DFT results

Compound & Case & Theory & Remark & Result \\
\hline
amorphous In-Ga-Zn oxide (In:Ga:Zn = 5:1:3) & O atom (bonded to 2 In and 1 Ga; to 3 In and 1 Ga without the defect; 3.85 Å from the defect) at interstitial H (charge +1; as a hydroxyl; nearest metals In at 2.5 Å, Ga at 2.5 Å, Zn at 2.9 Å, In at 2.9 Å and In at 3.1 Å) & LAK on r²SCAN geometries & such values missed their lab check; a learned potential made the glass; includes a lasting rearrangement of the glass & quadrupole coupling C_Q of ¹⁷O 3.36 MHz \\
In-Ga-Zn oxide (amorphous, 10:1:1 metal atomic ratio) & O atom (bonded to 4 In; 2.90 Å from the defect) at an O vacancy (charge 0; the missing O was bonded to 2 In and 1 Ga; nearest metals Ga at 1.5 Å, In at 1.6 Å, In at 2.3 Å, In at 3.2 Å and In at 3.5 Å) & HSE06 on r²SCAN geometries & such values missed their lab check; a learned potential made the glass; the sign means little, as η is near 1 & quadrupole coupling C_Q of ¹⁷O -2.69 MHz \\
In-Ga-Zn oxide (amorphous, 3:2:1 metal atomic ratio) & O atom (bonded to 2 In and 1 Ga at 1.82 to 2.19 Å), sample 7, generated by quenching, no defect introduced & r2SCAN meta-GGA & such values missed their lab check; a learned potential made the glass & quadrupole coupling C_Q of ¹⁷O 3.68 MHz; field-gradient asymmetry η 0.48 \\
In-Ga-Zn oxide (amorphous, 3:1:1 metal atomic ratio) & O atom (bonded to 4 In at 2.14 to 2.41 Å), sample 6, generated by quenching, no defect introduced & HSE06 on r²SCAN geometries & such values missed their lab check; a learned potential made the glass & quadrupole coupling C_Q of ¹⁷O 3.62 MHz \\
a-In-Ga-O (cation ratio In:Ga = 2:1) & O atom (bonded to 3 In and 1 Ga; 2.67 Å from the defect) at an O vacancy holding one H (charge +1; as H on metal; the missing O was bonded to 2 In and 1 Ga; nearest metals In at 1.9 Å, Ga at 2.0 Å, In at 2.5 Å, In at 3.4 Å and In at 3.4 Å) & r2SCAN meta-GGA & such values missed their lab check; a learned potential made the glass & quadrupole coupling C_Q of ¹⁷O 2.37 MHz; field-gradient asymmetry η 0.33 \\
a-Ga-Zn-O (cation ratio Ga:Zn = 1:2) & O atom (bonded to 4 Zn; 3.18 Å from the defect) at interstitial H (charge +1; as a hydroxyl; nearest metals Zn at 2.3 Å, Zn at 2.4 Å, Ga at 2.5 Å, Zn at 2.5 Å and Zn at 2.5 Å) & LAK on r²SCAN geometries & such values missed their lab check; a learned potential made the glass & quadrupole coupling C_Q of ¹⁷O -2.21 MHz \\
a-In-Ga-O (cation ratio In:Ga = 1:2) & O atom (bonded to 2 In and 1 Ga; 2.69 Å from the defect) at interstitial H (charge -1; as a hydroxyl; nearest metals Ga at 2.5 Å, In at 2.7 Å, Ga at 3.1 Å, In at 3.2 Å and Ga at 3.2 Å) & HSE06 on r²SCAN geometries & such values missed their lab check; a learned potential made the glass; the structure isn't a minimum in HSE06; metals trap two of the electrons, and in HSE06 such forms are almost never as stable as charge +1; includes a lasting rearrangement of the glass & quadrupole coupling C_Q of ¹⁷O 6.13 MHz \\
Ga2O3 in the amorphous phase & O atom (bonded to 3 Ga at 1.85 to 1.91 Å) (the lower in coupling of 2 such), sample 6, generated by quenching, no defect introduced & HSE06 on r²SCAN geometries & such values missed their lab check; a learned potential made the glass & quadrupole coupling C_Q of ¹⁷O 6.20 MHz \\
a-Ga-Zn-O (cation ratio Ga:Zn = 5:1) & O atom (bonded to 2 Ga and 1 Zn; 2.30 Å from the defect) at interstitial H (charge -1; as H on metal; nearest metals Ga at 1.5 Å, Zn at 2.1 Å, Ga at 2.5 Å, Ga at 2.8 Å and Ga at 2.9 Å) & HSE06 on r²SCAN geometries & such values missed their lab check; a learned potential made the glass; usually not the lowest form at this charge & quadrupole coupling C_Q of ¹⁷O 5.30 MHz \\
In-Ga-Zn oxide (amorphous, 2:1:3 metal atomic ratio) & O atom (bonded to 4 In; 3.62 Å from the defect) at an O vacancy holding one H (charge +1; as H on metal; the missing O was bonded to 1 In and 2 Zn; nearest metals Zn at 1.8 Å, In at 2.0 Å, Zn at 2.6 Å, Zn at 3.4 Å and Zn at 3.4 Å) & HSE06 on r²SCAN geometries & such values missed their lab check; a learned potential made the glass & quadrupole coupling C_Q of ¹⁷O -3.67 MHz \\
In-Ga-Zn oxide (amorphous, 2:3:1 metal atomic ratio) & O atom (bonded to 2 Ga and 2 Zn; 3.75 Å from the defect) at interstitial H (charge +1; as a hydroxyl; nearest metals Zn at 2.3 Å, Ga at 2.6 Å, In at 2.6 Å, In at 2.7 Å and Ga at 2.9 Å) & HSE06 on r²SCAN geometries & such values missed their lab check; a learned potential made the glass & quadrupole coupling C_Q of ¹⁷O -2.93 MHz \\
a-Ga-Zn-O (cation ratio Ga:Zn = 2:1) & O atom (bonded to 3 Ga and 1 Zn; 2.93 Å from the defect) at an O vacancy (charge +2; the missing O was bonded to 3 Ga; nearest metals Ga at 2.3 Å, Ga at 2.4 Å, Ga at 2.7 Å, Zn at 2.9 Å and Ga at 3.1 Å) & LAK on r²SCAN geometries & such values missed their lab check; a learned potential made the glass; includes a lasting rearrangement of the glass & quadrupole coupling C_Q of ¹⁷O 4.24 MHz \\
In-Ga-Zn oxide (amorphous, 1:1:2 metal atomic ratio) & O atom (bonded to 1 In, 1 Ga and 2 Zn; 3.48 Å from the defect) at interstitial H (charge +1; as a hydroxyl; nearest metals Zn at 2.4 Å, In at 2.6 Å, In at 2.7 Å, Zn at 2.9 Å and Zn at 3.0 Å) & LAK on r²SCAN geometries & such values missed their lab check; a learned potential made the glass & quadrupole coupling C_Q of ¹⁷O -1.38 MHz \\
In-Ga-Zn oxide (amorphous, 4:1:1 metal atomic ratio) & O atom (bonded to 2 In and 2 Ga; 2.86 Å from the defect) at an O vacancy with one H 4.1 Å away (charge -1; as H on metal; the missing O was bonded to 3 In and 1 Ga; the metals nearest to the vacant site are In at 1.6 Å, In at 1.7 Å, In at 2.5 Å, In at 3.3 Å and In at 3.4 Å) & r2SCAN meta-GGA & such values missed their lab check; a learned potential made the glass; it may ionize in a larger cell; metals trap two of the electrons, and in HSE06 such forms are almost never as stable as charge +1 & quadrupole coupling C_Q of ¹⁷O 3.81 MHz; field-gradient asymmetry η 0.42 \\
In-Ga-Zn oxide (amorphous, 1:4:1 metal atomic ratio) & O atom (bonded to 1 In, 1 Ga and 1 Zn; 3.57 Å from the defect) at interstitial H (charge -1; as a hydroxyl; nearest metals Ga at 2.4 Å, In at 2.7 Å, Ga at 3.0 Å, Ga at 3.3 Å and Ga at 3.4 Å) & HSE06 on r²SCAN geometries & such values missed their lab check; a learned potential made the glass; metals trap two of the electrons, and in HSE06 such forms are almost never as stable as charge +1; includes a lasting rearrangement of the glass & quadrupole coupling C_Q of ¹⁷O 4.76 MHz \\
amorphous In-Ga-Zn oxide (In:Ga:Zn = 1:3:6) & O atom (bonded to 4 Zn; 2.80 Å from the defect) at an O vacancy holding one H (charge +1; as H on metal; the missing O was bonded to 2 Ga and 2 Zn; nearest metals Zn at 1.8 Å, Ga at 1.9 Å, Ga at 2.4 Å, Zn at 2.4 Å and Ga at 3.5 Å) & r2SCAN meta-GGA & such values missed their lab check; a learned potential made the glass; the sign means little, as η is near 1 & quadrupole coupling C_Q of ¹⁷O 1.82 MHz; field-gradient asymmetry η 0.95 \\